DFT results

[HSE06 ΔSCF on r2SCAN+rVV10 geometries] amorphous Si3N4 slab terminated by NH2 (4.3 nm⁻²) and NH (4.3 nm⁻²), surface N atom (bonded to H and Si, and to Si of the adsorbate; 0.3 Å below the adsorbate-free surface's top heavy atom) beside reacted SiHMe3 (split into C3H9Si (on N) and H (on Si)), coverage 0.86 per nm² (remark: its lab check passed, but had no case like this; one small patch, and a learned potential made the glass; the surface is metastable, as it has a lower form; other products may be lower): N 1s core-electron binding energy (CEBE) from the adsorbate-free substrate's vacuum level on a scale anchored to one measured line = 401.48 eV, N 1s binding energy shift relative to the substrate peak = 0.40 eV
[r2SCAN ΔSCF on r2SCAN+rVV10 geometries] dried a-SiO2 slab with a free OH coverage of 1.4 nm⁻² and strained Si exposed at the surface, N atom (bonded to 3 C, and to Si of the surface) of intact adsorbed NMe3, coverage 0.69 per nm² (remark: its lab check passed, but had no case like this; one small patch, and a learned potential made the glass; the surface is metastable, as it has a lower form): N 1s core-electron binding energy (CEBE) from the adsorbate-free substrate's vacuum level on a scale anchored to one measured line = 407.31 eV